Computed values

Q: What does r2SCAN give for Cs2RhClBr5 (I4mm, #107)?
A: The polycrystalline shear wave velocity is 1.082 km/s and the Debye temperature from elastic constants is 111.6 K.

Task: estimate the PBEsol result for MnCo2AgN (P4/mmm).
Answer: polycrystalline shear wave velocity 3.028 km/s and Debye temperature from elastic constants 453.3 K

Q: What does BLYP give for RbKNaRhH6 (P3m1, #156)?
A: The polycrystalline shear wave velocity is 1.845 km/s and the Debye temperature from elastic constants is 229.6 K.

Task: estimate the PBEsol result for Sr3CaCl4Br4 (Cm, #8).
Answer: polycrystalline shear wave velocity 1.727 km/s and Debye temperature from elastic constants 183.6 K

Task: estimate the SevenNet-l3i5 (machine-learned potential) result for Ti6Nb2VZn3 (Cmmm, #65).
Answer: polycrystalline shear wave velocity 2.010 km/s and Debye temperature from elastic constants 267.0 K

Task: estimate the SevenNet-l3i5 (machine-learned potential) result for Mg6SO3Se2 (P1, #1).
Answer: polycrystalline shear wave velocity 2.824 km/s and Debye temperature from elastic constants 360.9 K

Q: What does PET-OMat-S (machine-learned potential) give for Pd3RhCo6 (Amm2)?
A: The polycrystalline shear wave velocity is 2.843 km/s and the Debye temperature from elastic constants is 405.7 K.

Task: estimate the MACE-MPA-0 (machine-learned potential) result for YLu5Al2O2 (I4/mmm, #139).
Answer: polycrystalline shear wave velocity 2.487 km/s and Debye temperature from elastic constants 299.9 K

Task: estimate the PBEsol result for CsAlSe2 (C2/c, #15).
Answer: polycrystalline shear wave velocity 1.365 km/s and Debye temperature from elastic constants 140.9 K

Q: What does HSE12 give for ZnTlAlSeTe3 (P1, #1)?
A: The polycrystalline shear wave velocity is 1.772 km/s and the Debye temperature from elastic constants is 186.2 K.

Task: estimate the r2SCAN result for CaMg3H4P4 (P2, #3) (remark: doubtful: it relaxed to a cell whose proportions differ from the given one's by over 8%).
Answer: polycrystalline shear wave velocity 2.699 km/s and Debye temperature from elastic constants 341.7 K

Task: estimate the PBEsol result for MgZnGe2O6 (C2/c, #15).
Answer: polycrystalline shear wave velocity 3.298 km/s and Debye temperature from elastic constants 490.5 K

Q: What does PBEsol give for LaGaTeSe (Pmc2_1, #26)?
A: The polycrystalline shear wave velocity is 2.440 km/s and the Debye temperature from elastic constants is 272.5 K.

Q: What does PET-OMat-S (machine-learned potential) give for HfSc5Ru4Ga2 (I4/mmm, #139)?
A: The polycrystalline shear wave velocity is 2.874 km/s and the Debye temperature from elastic constants is 367.4 K.

Task: estimate the PET-MAD-S 1.6 (machine-learned potential) result for Ca3YAu4Li4 (Cm).
Answer: polycrystalline shear wave velocity 1.444 km/s and Debye temperature from elastic constants 173.2 K

Q: What does HSE06 give for Hf4PtCo (P4/mmm, #123)?
A: The polycrystalline shear wave velocity is 2.252 km/s and the Debye temperature from elastic constants is 279.7 K.

Q: What does MACE-MPA-0 (machine-learned potential) give for Ti3Fe3Ir3InGa2 (Imm2, #44)?
A: The polycrystalline shear wave velocity is 2.539 km/s and the Debye temperature from elastic constants is 349.8 K.

Task: estimate the SevenNet-l3i5 (machine-learned potential) result for Ni5Pd3Ag2 (C2, #5).
Answer: polycrystalline shear wave velocity 2.344 km/s and Debye temperature from elastic constants 328.1 K

Q: What does PBEsol give for NbNi2 (Immm, #71)?
A: The polycrystalline shear wave velocity is 2.720 km/s and the Debye temperature from elastic constants is 391.5 K.

Task: estimate the PET-OMAD-S (machine-learned potential) result for K2AlGaS4 (C2, #5).
Answer: polycrystalline shear wave velocity 1.918 km/s and Debye temperature from elastic constants 214.4 K

Task: estimate the PET-OMat-S (machine-learned potential) result for CrCo3Ni (Cm, #8).
Answer: polycrystalline shear wave velocity 3.538 km/s and Debye temperature from elastic constants 526.1 K

Task: estimate the HSE06 result for CsNa2TlCl4 (P2/m, #10).
Answer: polycrystalline shear wave velocity 1.555 km/s and Debye temperature from elastic constants 166.3 K

Q: What does PET-OMAD-S (machine-learned potential) give for In4PN2Sb (Pm, #6)?
A: The polycrystalline shear wave velocity is 2.217 km/s and the Debye temperature from elastic constants is 267.0 K.

Q: What does HSE06 give for SrPdH4 (Immm, #71)?
A: The polycrystalline shear wave velocity is 1.916 km/s and the Debye temperature from elastic constants is 275.1 K.

Q: What does PET-MAD-S 1.6 (machine-learned potential) give for Ir4Bi4Se3S (R3, #146)?
A: The polycrystalline shear wave velocity is 2.457 km/s and the Debye temperature from elastic constants is 294.6 K.

Q: What does PBEsol give for LaMn2Ge2N (Cmmm, #65)?
A: The polycrystalline shear wave velocity is 3.333 km/s and the Debye temperature from elastic constants is 448.3 K.

Q: What does MACE-MPA-0 (machine-learned potential) give for Li2AcAlTeSe2S (P1, #1)?
A: The polycrystalline shear wave velocity is 1.967 km/s and the Debye temperature from elastic constants is 223.9 K.

Q: What does PBEsol give for calcium disulphide (C2/c, #15)?
A: The polycrystalline shear wave velocity is 3.074 km/s and the Debye temperature from elastic constants is 367.9 K.

Task: estimate the PBEsol result for InGaPAs (Pmm2).
Answer: polycrystalline shear wave velocity 2.693 km/s and Debye temperature from elastic constants 309.5 K

Q: What does PBEsol give for Zn3PCl2I (Pm, #6)?
A: The polycrystalline shear wave velocity is 1.974 km/s and the Debye temperature from elastic constants is 222.8 K.

Task: estimate the LDA result for Rb2AgBi (Cmcm, #63).
Answer: polycrystalline shear wave velocity 1.175 km/s and Debye temperature from elastic constants 119.3 K

Task: estimate the PBEsol result for Ta2CoNi3 (R-3m, #166).
Answer: polycrystalline shear wave velocity 2.981 km/s and Debye temperature from elastic constants 428.3 K